First-principles data

Q: What does G₀W₀@r2SCAN (with r2SCAN's spin-orbit coupling added) give for cubic Cd4OS3 in #215?
A: The theoretical smallest direct gap from G0W0 with spin-orbit coupling is 1.54 eV and the theoretical direct QP gap minus fundamental QP gap (G_0W_0, SOC included) is 0.00 eV.

Q: What does G₀W₀@r2SCAN (with r2SCAN's spin-orbit coupling added) give for orthorhombic MgBe2Te3 in #36?
A: The theoretical smallest direct gap from G0W0 with spin-orbit coupling is 3.70 eV and the theoretical direct QP gap minus fundamental QP gap (G_0W_0, SOC included) is 0.19 eV.

Task: estimate the G₀W₀@r2SCAN (with r2SCAN's spin-orbit coupling added) result for β-quartz GeO2.
Answer: theoretical smallest direct gap from G0W0 with spin-orbit coupling 6.88 eV and theoretical direct QP gap minus fundamental QP gap (G_0W_0, SOC included) 0.07 eV

Q: What does G₀W₀@r2SCAN (with r2SCAN's spin-orbit coupling added) give for monoclinic Be2Pb2AsP3 in #5?
A: The theoretical smallest direct gap from G0W0 with spin-orbit coupling is 0.78 eV and the theoretical direct QP gap minus fundamental QP gap (G_0W_0, SOC included) is 0.17 eV.